Relaxed structures from a DFT study of C on S's site beside C on S's site in the same plane in free-standing monolayer 2H-MoS2

They can include metastable forms and reference structures, such as a clean host or a free molecule. Learned potentials proposed many of the starting structures, and made any amorphous part.

A slab (C2Mo36S70, charge -2), relaxed in rev-vdW-DF2:
108
Lattice="19.0201 0 0 -9.5101 16.4719 0 0 0 19" pbc="T T F"
S 0.032 1.813 7.793
S -1.584 4.613 7.793
S 3.204 1.82 7.994
S 15.818 1.811 7.993
S 1.593 4.58 7.98
S 4.763 4.574 8.049
S 14.258 4.561 8.017
S -3.169 7.342 8.011
S 3.172 7.329 8.049
S 0.008 7.356 7.994
S -1.581 10.086 8.043
S -7.908 15.548 8.012
S -4.737 15.55 8.042
S 7.91 15.558 8.018
S 6.353 1.824 8.057
S 9.507 1.827 8.074
S 12.66 1.818 8.05
S 7.926 4.573 8.076
S 11.091 4.57 8.067
S 6.339 7.32 8.076
S 9.507 7.317 8.078
S 12.678 7.319 8.054
S -4.752 10.074 8.055
S 1.587 10.081 8.057
S 4.753 10.068 8.076
S 7.921 10.065 8.078
S 11.096 10.066 8.07
S -6.332 12.809 8.055
S -3.163 12.816 8.063
S 0.002 12.818 8.069
S 3.165 12.81 8.074
S 6.333 12.81 8.066
S 9.508 12.81 8.054
S 4.734 15.546 8.05
S -1.579 15.555 8.069
S 1.576 15.552 8.071
Mo 0.004 0.097 9.52
Mo 1.532 2.707 9.501
Mo -1.524 2.78 9.471
Mo -3.087 5.447 9.519
Mo -0.06 5.466 9.501
Mo 3.176 0.006 9.582
Mo 15.843 0.007 9.587
Mo 4.752 2.741 9.603
Mo 7.921 2.74 9.64
Mo 11.097 2.74 9.635
Mo 14.268 2.736 9.587
Mo 3.151 5.48 9.586
Mo 6.332 5.485 9.635
Mo 9.514 5.485 9.643
Mo 12.695 5.484 9.611
Mo -4.749 8.234 9.605
Mo -1.576 8.239 9.582
Mo 1.58 8.237 9.603
Mo 4.746 8.232 9.635
Mo 7.923 8.234 9.646
Mo 11.101 8.233 9.634
Mo -6.332 10.986 9.629
Mo -3.165 10.982 9.624
Mo -0.002 10.983 9.627
Mo 3.164 10.981 9.64
Mo 6.337 10.987 9.643
Mo 9.511 10.987 9.634
Mo -7.924 13.732 9.604
Mo -4.752 13.731 9.624
Mo -1.584 13.727 9.637
Mo 1.582 13.727 9.642
Mo 4.752 13.731 9.634
Mo 7.927 13.742 9.611
Mo -3.17 16.469 9.627
Mo -0.002 16.47 9.642
Mo 3.166 16.469 9.628
C -0.026 1.866 10.494
C -1.569 4.536 10.49
S 3.102 1.845 11.134
S 15.934 1.879 11.1
S 1.485 4.518 11.112
S 14.345 4.56 11.144
S -3.133 7.262 11.132
S -0.021 7.255 11.135
S -7.958 15.617 11.132
S 7.952 15.633 11.144
S 6.317 1.828 11.195
S 9.511 1.83 11.207
S 12.705 1.835 11.187
S 4.716 4.561 11.176
S 7.918 4.571 11.207
S 11.121 4.573 11.198
S 3.138 7.295 11.176
S 6.327 7.314 11.206
S 9.518 7.319 11.207
S 12.707 7.31 11.183
S -1.584 10.042 11.181
S 1.572 10.048 11.195
S -4.743 10.053 11.189
S 4.748 10.062 11.207
S 7.927 10.073 11.207
S 11.103 10.07 11.197
S -6.346 12.829 11.189
S -3.174 12.81 11.197
S -0.004 12.806 11.205
S 3.171 12.813 11.207
S 6.351 12.835 11.198
S 9.514 12.84 11.182
S -4.776 15.57 11.181
S -1.592 15.557 11.205
S 1.588 15.559 11.207
S 4.771 15.576 11.187

A slab (C2Mo81S160, charge -2), relaxed in r2SCAN+rVV10:
243
Lattice="28.5506 0 0 -14.2753 24.7256 0 0 0 19" pbc="T T F"
S 0.029 1.813 7.761
S -1.587 4.613 7.761
S 25.34 1.81 7.939
S 1.602 4.588 7.937
S 3.213 1.816 7.968
S 22.18 1.816 8.034
S 4.77 4.578 8.036
S 23.774 4.568 7.981
S 3.178 7.336 8.036
S 22.199 7.329 8.047
S -3.176 7.357 7.982
S 0.007 7.369 7.968
S -1.585 10.106 8.038
S 14.274 21.055 8.047
S -12.664 23.792 7.981
S -9.487 23.795 8.038
S 9.49 23.795 8.034
S 12.671 23.799 7.981
S 6.367 1.823 8.058
S 9.528 1.827 8.106
S 12.691 1.828 8.125
S 15.856 1.827 8.121
S 19.02 1.823 8.093
S 7.937 4.576 8.093
S 11.105 4.577 8.121
S 14.273 4.576 8.126
S 17.442 4.574 8.109
S 20.608 4.572 8.063
S 6.348 7.328 8.087
S 9.517 7.325 8.118
S 12.688 7.324 8.13
S 15.858 7.323 8.122
S 19.028 7.323 8.095
S -4.76 10.091 8.059
S 1.59 10.097 8.058
S 4.759 10.08 8.093
S 7.93 10.074 8.118
S 11.101 10.072 8.131
S 14.273 10.072 8.131
S 17.445 10.073 8.117
S 20.618 10.078 8.092
S -6.344 12.829 8.1
S -3.171 12.84 8.088
S 0.003 12.842 8.089
S 3.174 12.832 8.105
S 6.344 12.824 8.121
S 9.515 12.82 8.13
S 12.687 12.819 8.131
S 15.86 12.82 8.125
S 19.033 12.822 8.114
S -7.928 15.57 8.113
S -4.755 15.576 8.111
S -1.583 15.581 8.112
S 1.587 15.578 8.118
S 4.757 15.572 8.124
S 7.927 15.568 8.126
S 11.099 15.566 8.122
S 14.274 15.566 8.117
S 17.449 15.567 8.114
S -9.51 18.312 8.1
S -6.336 18.314 8.111
S -3.166 18.319 8.12
S 0.002 18.32 8.126
S 3.169 18.317 8.127
S 6.338 18.313 8.12
S 9.51 18.312 8.108
S 12.684 18.312 8.095
S 15.864 18.311 8.092
S -11.089 21.052 8.059
S -7.913 21.054 8.088
S -4.746 21.059 8.112
S -1.581 21.062 8.126
S 1.583 21.061 8.127
S 4.748 21.057 8.116
S 7.916 21.054 8.093
S 11.091 21.056 8.063
S -6.324 23.802 8.09
S -3.163 23.806 8.118
S -0.001 23.806 8.127
S 3.162 23.803 8.116
S 6.324 23.798 8.085
Mo 1.533 2.712 9.448
Mo -1.537 2.776 9.388
Mo -0.057 5.466 9.448
Mo 3.175 0.005 9.548
Mo 25.378 0.017 9.54
Mo 0.001 0.082 9.466
Mo 23.806 2.739 9.54
Mo -3.101 5.455 9.467
Mo -1.581 8.242 9.549
Mo 22.207 0 9.608
Mo 4.749 2.741 9.575
Mo 7.923 2.74 9.642
Mo 20.63 2.742 9.621
Mo 3.147 5.48 9.553
Mo 6.328 5.485 9.627
Mo 19.046 5.487 9.645
Mo 22.226 5.485 9.582
Mo -4.746 8.236 9.581
Mo 1.575 8.237 9.575
Mo 4.742 8.232 9.627
Mo 20.632 8.234 9.632
Mo -6.334 10.985 9.64
Mo -3.167 10.989 9.618
Mo -0.003 10.991 9.618
Mo 3.163 10.986 9.642
Mo -11.101 19.242 9.64
Mo 11.103 19.245 9.645
Mo 14.275 19.246 9.632
Mo -12.689 21.992 9.581
Mo -9.514 21.983 9.618
Mo 9.517 21.989 9.62
Mo 12.691 22 9.582
Mo -7.931 24.722 9.618
Mo 12.69 -0.002 9.681
Mo 15.862 -0.002 9.678
Mo 19.034 -0.002 9.655
Mo 11.1 2.743 9.674
Mo 14.276 2.744 9.681
Mo 17.452 2.743 9.664
Mo 9.508 5.489 9.667
Mo 12.687 5.491 9.682
Mo 15.866 5.491 9.675
Mo 7.92 8.236 9.664
Mo 11.098 8.238 9.683
Mo 14.276 8.239 9.684
Mo 17.455 8.237 9.667
Mo 6.335 10.985 9.667
Mo 9.511 10.987 9.683
Mo 12.688 10.988 9.687
Mo 15.864 10.988 9.68
Mo 19.041 10.986 9.663
Mo -7.926 13.736 9.665
Mo -4.755 13.738 9.656
Mo -1.585 13.74 9.653
Mo 1.584 13.738 9.661
Mo 4.754 13.736 9.674
Mo 7.927 13.737 9.682
Mo 11.101 13.739 9.684
Mo 14.276 13.74 9.68
Mo 17.451 13.738 9.674
Mo -9.515 16.488 9.665
Mo -6.342 16.486 9.668
Mo -3.17 16.486 9.672
Mo 0 16.486 9.676
Mo 3.17 16.485 9.68
Mo 6.342 16.486 9.68
Mo 9.516 16.49 9.675
Mo 12.688 16.492 9.667
Mo 15.863 16.492 9.663
Mo -7.927 19.234 9.656
Mo -4.756 19.232 9.672
Mo -1.585 19.232 9.682
Mo 1.586 19.232 9.684
Mo 4.757 19.232 9.678
Mo 7.929 19.237 9.664
Mo -6.341 21.977 9.653
Mo -3.17 21.977 9.676
Mo 0 21.977 9.685
Mo 3.171 21.978 9.677
Mo 6.343 21.98 9.655
Mo -4.758 24.722 9.661
C -0.027 1.867 10.435
C -1.569 4.538 10.435
S 25.484 1.893 11.047
S 3.087 1.845 11.083
S 22.257 1.843 11.146
S 1.475 4.514 11.05
S 4.699 4.558 11.141
S 23.888 4.564 11.087
S -0.03 7.245 11.083
S -3.129 7.252 11.087
S 3.124 7.285 11.141
S 9.552 23.848 11.146
S -12.732 23.884 11.087
S 12.723 23.9 11.087
S 6.303 1.83 11.169
S 9.497 1.829 11.215
S 12.685 1.83 11.234
S 15.872 1.832 11.23
S 19.061 1.835 11.202
S 7.898 4.569 11.2
S 11.09 4.574 11.23
S 14.28 4.577 11.235
S 17.471 4.576 11.217
S 20.669 4.573 11.173
S 6.31 7.306 11.194
S 9.498 7.317 11.226
S 12.686 7.322 11.238
S 15.874 7.322 11.231
S 19.062 7.316 11.203
S 22.249 7.302 11.152
S -4.735 10.041 11.17
S -1.584 10.034 11.151
S 1.564 10.038 11.169
S 4.733 10.05 11.2
S 7.913 10.062 11.226
S 11.096 10.07 11.239
S 14.28 10.072 11.239
S 17.462 10.067 11.225
S 20.642 10.057 11.2
S -6.334 12.807 11.209
S -3.167 12.802 11.198
S -0.006 12.801 11.2
S 3.16 12.804 11.215
S 6.334 12.812 11.23
S 9.512 12.82 11.238
S 12.69 12.825 11.239
S 15.867 12.824 11.233
S 19.043 12.817 11.222
S -7.929 15.569 11.221
S -4.757 15.562 11.222
S -1.587 15.559 11.224
S 1.583 15.56 11.229
S 4.755 15.565 11.234
S 7.931 15.573 11.235
S 11.105 15.581 11.231
S 14.277 15.584 11.225
S 17.449 15.578 11.222
S -9.523 18.332 11.209
S -6.349 18.32 11.222
S -3.175 18.314 11.232
S -0.001 18.313 11.238
S 3.174 18.316 11.238
S 6.35 18.324 11.23
S 9.526 18.337 11.217
S 12.695 18.345 11.203
S 15.859 18.343 11.2
S -11.119 21.1 11.17
S -7.945 21.077 11.198
S -4.767 21.066 11.224
S -1.589 21.063 11.238
S 1.589 21.064 11.239
S 4.768 21.07 11.227
S 7.947 21.084 11.202
S 11.122 21.108 11.172
S 14.276 21.112 11.152
S -9.55 23.831 11.151
S -6.365 23.815 11.2
S -3.181 23.811 11.229
S 0.001 23.811 11.238
S 3.184 23.814 11.227
S 6.367 23.823 11.195
